DFT results

* BaAgPb6 (P4/mmm): PET-MAD-S 1.6 (machine-learned potential) (remark: without LO-TO splitting) top zone-centre optical mode 93 cm-1
* monoclinic Al2Hg5 (C2/c, monoclinic): AM05 (remark: doubtful: it includes the strain energy of another functional's geometry) ΔHf -0.03 eV/atom
* rhombohedral GaIn6P2Sb5 (R3m, rhombohedral), under 1.5 GPa: GGA-PBEsol V/N 30.2 Å^3/atom
* La6IrO12 (R-3), +3% biaxial strain in the (0001) plane, other dimensions held: HSE calculated electronic band gap 2.22 eV